First-principles data

| Crystal | Symmetry | System | Theory | Remark | Surface energy [J/m2] |
|---|---|---|---|---|---|
| beta-As2Te3 | R-3m | (0001) surface | r2SCAN+rVV10 | - | 0.18 |
| (0001) BaBi₂O₆ surface | P3̄1m | - | r2SCAN | - | 0.68 |
| (110) perovskite SrIrO₃ surface | Pnma | - | r2SCAN | - | 1.22 |
| (0001) layered lithium niobite surface | - | - | r2SCAN | may be polar | 2.28 |
| (021) Mg₃Bi₂Te surface | C2/m | - | r2SCAN+rVV10 | - | 0.37 |
| (110) alpha-tungsten monoboride surface | I4₁/amd | - | r2SCAN | - | 2.49 |
| scheelite SrWO4 | I41/a | (001) surface | r2SCAN | - | 0.54 |
| (001) HfTaN surface | P4/nmm | - | PBEsol | - | 1.99 |
| (011̄2) La₂Sc₂O surface | P3̄m1 | - | r2SCAN | - | 0.69 |
| (0001) Fe₃Pt surface | P6₃/mmc | - | r2SCAN | - | 1.93 |
| (001) Sc₄GaS₃ surface | I4/mmm | - | r2SCAN | - | 0.79 |
| In4SeS3 | Pmn21 | (010) surface | r2SCAN+rVV10 | - | 0.10 |
| SbTeS3 | P21/m | (31-1) surface | r2SCAN+rVV10 | perhaps lowered by a distortion | 0.10 |
| (116) YPt₅Al₂ surface | I4/mmm | - | r2SCAN | - | 1.68 |
| (104) Ag₂Au₃Zn₃ surface | P4mm | - | PBEsol | - | 1.00 |
| (101̄7) Mn₂Fe₅Al surface | R3̄m | - | r2SCAN | - | 1.96 |
| (210) Ba₄InBi₄ surface | P4̄3n | - | r2SCAN | - | 0.43 |
| (101̄1) CaCu₄P₂ surface | R3̄m | - | r2SCAN | - | 0.98 |
| (001) BaCo₂N₂ surface | I4/mcm | - | r2SCAN | - | 0.79 |
| V6Mo | R-3 | (4-3-11) surface | r2SCAN | - | 2.95 |
| (112̄) Cs₂PaF₇ surface | C2/c | - | r2SCAN | - | 0.19 |
| (012) Ta₂NiAs surface | P2₁/m | spin polarisation off | r2SCAN+rVV10 | - | 2.19 |
| (101̄4) HfZr₂C surface | R3̄m | - | r2SCAN | - | 1.77 |
| BaAuSn3 | I4mm | (112) surface | r2SCAN | - | 0.48 |